DFT results

Calculations on Si–Ge bond oxidation by peracetic acid in water (Si(GeH3)(SiH3)(OH)–GeH3 cluster model of SiGe) (1 M etchant, +3 explicit H2O, multi-step oxidation) with r2SCAN-D4/SMD//B3LYP-D4 (remark: this method missed its lab check; a structure keeps a stray imaginary mode) yield a Gibbs energy of the product complex relative to the separated reactants (25 °C) of -419.3 kJ/mol. With r2SCAN meta-GGA, we obtain for an ordered alloy with Y on 1 of 16 Ru sites in Ru in P63/mmc (neutral Ru15Y cell of symmetry P-6m2, in tension along [0001], other stresses relaxed) (remark: run without spin, though a magnetic state lies lower at the highest stress) a strain energy (at 15% tensile strain) of 258.2 meV/atom, a strain energy (at 17.5% tensile strain) of 317.0 meV/atom and a strain energy (at 20% tensile strain) of 374.5 meV/atom. Calculations on a Ga atom (bonded to 3 C, and to O of the surface) of intact adsorbed GaMe3 on amorphous HfO2 with 6.7 F atoms/nm² (adsorbed at an areal density of 0.84/nm²) with PBEsol ΔSCF on r2SCAN+rVV10 geometries (remark: not checked against measurements; one small patch, and a learned potential made the glass; the surface is metastable, as it has a lower form) yield a core-level Ga 2p3/2 binding-energy shift (relative to Ga bonded to 3 C in gaseous GaMe3) of -0.85 eV. Calculations on non-polar orthorhombic (Pbcn) HfO2 with Ba on 3.12% of the cation sites and Mo on 3.12% of the cation sites (stress-free, one quasi-random Hf30BaMoO64 cell) with r2SCAN+rVV10 (remark: not checked against measurements) yield a calculated band gap (counting any defect levels) of 2.46 eV. With HSE06 hybrid DFT, we obtain for the Sn_Si-Ni_i complex in diamond cubic Si (charge +1, spin 1/2, about Cs symmetry, nucleus: Si with 4 Si at 2.34 to 2.36 Å, 4.57 Å from the atom with the most spin, mean of 2 alike) (remark: sensitive to the k-mesh; the isotropic part lacks core polarization) a principal ²⁹Si hyperfine value (smallest in size) of -4.29 MHz, a principal ²⁹Si hyperfine value (middle in size) of -4.92 MHz and a principal ²⁹Si hyperfine value (largest in size) of -13.6 MHz. Calculations on Al(CH3)2F adsorbed on Al-terminated D023-ZrAl3(110) with rev-vdW-DF2 (remark: some starts fell apart, so it may be short-lived) yield a zero-point energy change on adsorption of 0.02 eV, a net Bader charge on the adsorbate of -1.11 e, a work function change on adsorption (one adsorbate per 1.47 nm²) of -0.07 eV and a highest harmonic wavenumber of the adsorbate of 3001 cm-1. Calculations on the reaction SiF4(g) → SiF3* + F* (dissociative adsorption; SiF3 goes to the Ge rest atom and F to the Ge adatom) at an adatom and the nearest rest atom (bare Ge and bare Ge) on clean Ge(111)-2x2, adatom model (1.66 nm² supercell) with r2SCAN+rVV10 yield a Si-Ge distance at the transition state (a bond that the reaction forms) of 2.39 Å, a F-Ge distance at the transition state (a bond that the reaction forms) of 2.01 Å, a Si-F distance at the transition state (a bond that the reaction breaks) of 1.96 Å and a lower bound on the transition state's imaginary frequency of 78 cm-1. With r2SCAN meta-GGA, we obtain for Cl_O in cuprite (Cu2O) (M_tot = 1 μ_B at q = 0, M_tot = 0 μ_B at q = -1, metastable state at q = 0) (remark: it has rearranged away from the named sites; one charge is never the lowest (negative U); this method missed its lab check) a transition level above valence band (0/-1) of 0.31 eV and a transition level below conduction band (0/-1) of 0.48 eV. With r2SCAN meta-GGA, we obtain for an O atom (bonded to 4 Zn; to 3 Zn without the defect; 2.59 Å from the defect) at interstitial H (charge -1; as H on metal; nearest metals Zn at 1.7 Å, Zn at 1.9 Å, Zn at 2.0 Å, Zn at 3.1 Å and Zn at 3.4 Å) in a-InGaZnO (In:Ga:Zn = 1:3:6) (remark: not checked against measurements; a learned potential made the glass; usually not the lowest form at this charge; includes a lasting rearrangement of the glass; without the cell's charged background, about 0.2 eV higher per unit of positive charge; with the core hole its sign may differ) an initial-state O 1s binding-energy shift (relative to its element's mean in the defect-free film) of -0.58 eV and an initial-state O 1s binding-energy shift (relative to the same atom without the defect) of 0.26 eV. With r2SCAN on r2SCAN+rVV10 geometries, we obtain for an N atom (bonded to 2 C and Zr, and to Zr of the surface; one of 2 alike) of intact adsorbed Zr(NMe2)4 on hydroxylated monoclinic ZrO2(-111), with 4.5 bridging OH per nm² (coverage 0.75 per nm²) (remark: a bond of the surface opens) a Bader charge of N (ground state) of -1.30 e, a Bader charge of N (with the core hole, counting its charge) of -1.21 e, an adsorbate's gain of Bader electrons with the core hole (which overstates the charge transfer) of 0.20 and a range of the initial-state N 1s shifts over the like atoms (highest less lowest) of 0.05 eV. Calculations on the Ca_Ga-H_i complex in monoclinic Ga2O3 (lowest-energy structure taken separately for each charge) with r2SCAN meta-GGA (remark: not checked against measurements) yield a lowest principal value of the elastic dipole (positive if it expands the crystal) (charge 0) of 9.7 eV, a middle principal value of the elastic dipole (positive if it expands the crystal) (charge 0) of 16.9 eV and a highest principal value of the elastic dipole (positive if it expands the crystal) (charge 0) of 17.3 eV. Calculations on a Ga atom (bonded to 4 O; 3.11 Å from the defect) (the lower in coupling of 2 such) at interstitial H (charge -1; as H on metal; nearest metals In at 1.7 Å, Ga at 2.5 Å, Ga at 3.1 Å, Ga at 3.1 Å and In at 3.2 Å) in a-InGaZnO (In:Ga:Zn = 1:2:1) with LAK on r2SCAN geometries (remark: such values missed their lab check; a learned potential made the glass; usually not the lowest form at this charge) yield a quadrupole coupling C_Q of ⁷¹Ga of 14.0 MHz.